Computed values

## Ni₂MoHg in P4/mmm
LDA results
calculated band gap: 0.00 eV

## ordered Rb₀.₅K₀.₅ZnP(11-20) slab in P-3m1, film thickness 6.1 Å
HSE06 results
calculated band gap: 1.79 eV